- Ag2BeGeS4 (space group No. 82), V_S^{0} center, S-rich: r2SCAN meta-GGA formation energy 1.93 eV
- Ga2SiTe (space group No. 122), V_Te^{0} center, Te-rich: r2SCAN+rVV10 formation energy 3.38 eV